First-principles data

| crystal | case | method | remark | result |
|---|---|---|---|---|
| (0001)-oriented β-Si3N4 with surface concentrations of 6.0 × 10¹⁴ OH/cm² and 6.0 × 10¹⁴ NH/cm² | C atom (bonded to 2 H, C and Al; C-C 1.54 Å, C-Al 1.97 Å; one of 2 alike) of intact adsorbed AlEt3, adsorbed at an areal density of 0.67/nm² | r2SCAN ΔSCF on r2SCAN+rVV10 geometries | its lab check passed, but had no case like this; the surface is metastable, as it has a lower form | C 1s binding energy (referenced to the vacuum level of the adsorbate-free surface, calibrated to one measured line) 288.18 eV |
| breaking of the Si-O bond of SiH3-OH by acid hydrolysis with H3O⁺ as the aqueous etchant | 3 added explicit waters, c(etchant) = 1 mol/L, along the associative path | PBE0-D3(BJ)/SMD//B3LYP-D4 | this method missed its lab check; in ωB97M-V/SMD it lies below a neighboring minimum, so is no barrier from that side; probably too high, as the hydronium must stay beside the bond | ΔG_TS1 referenced to the separate reactants (Si–O bond making and H transfer, T = 25 °C) 36.5 kJ mol⁻¹; Gibbs free energy ΔG at 25 °C of the second transition state, in which the Si–O bond breaks and H is transferred, referenced to infinitely separated reactants 42.5 kJ mol⁻¹ |